DFT results

SiH3(NEt2) adsorbed on bare TiN(100), coverage 0.86 per nm², intact by vdW-DF2 → shortest Si-N bond length between adsorbate and surface 1.78 Å
SiH3(NMe2) adsorbed on bare cubic TaN(100), distorted, coverage 0.65 per nm², intact by vdW-DF2 (remark: the thin slab distorts; the surface is metastable, as it has a lower form) → shortest Si-N bond length between adsorbate and surface 1.77 Å
Si2Cl6 adsorbate on NH2/NH-terminated β-Si3N4(0001) (6.0 NH2 nm⁻², 6.0 NH nm⁻²), coverage 0.67 per nm², intact by r²SCAN+rVV10 → shortest Si-N bond length between adsorbate and surface 1.83 Å, N-H(surf)···Cl hydrogen bond length (shortest, H···Cl) 2.44 Å, largest change in Si-Cl bond length on adsorption 0.245 Å, largest change in d(Si–Si) from the free to the adsorbed molecule 0.044 Å